Simulation summary

At the DFT-r2SCAN level, ScRhCu2 [F-43m, cubic] shows a ΔHf of -0.34 eV per atom.
At the DFT-r2SCAN level, KIrO4 [I41/a, tetragonal] shows a ΔHf of -0.93 eV per atom.